First-principles data

Within DFT-r2SCAN, TaRhCoHg (I-4m2) is found to have a density of states within about 0.2 eV of the Fermi energy of 0.439 states/eV per atom and a mean carrier speed at the Fermi energy of 4.940 10⁵ m/s.